First-principles data

NiCo₃Fe₃ (space group R3m), (112̄0) facet, t_film = 4.9 Å / MEAM (force field) / surface energy 2.19 J/m²